formula, space group, functional, result
Sc2GaAlO6, P-6m2, PBEsol, cell parameter a 3.254 Å; c-axis lattice parameter 11.61 Å; density ρ 4.408 g/cm^3; average nearest-neighbor distance ⟨d_NN⟩ 1.939 Å; shortest Al–neighbor distance in the first coordination shell 1.857 Å; distance from aluminum to the furthest atom in its first coordination sphere 1.879 Å
C₂HfNTi₂, P3̄m1, PBEsol, cell parameter a 3.096 Å; c-axis lattice parameter 7.577 Å; density ρ 8.242 g/cm^3; average nearest-neighbor distance ⟨d_NN⟩ 2.166 Å